Simulation summary

When CoS (P63/mmc) is measured, the work function is 4.21 eV (powder, UPS). With r²SCAN+rVV10, we obtain for the (10-10) NiAs-type CoS surface [P63/mmc, no. 194] (11.4 Å film) a work function φ of 5.33 eV.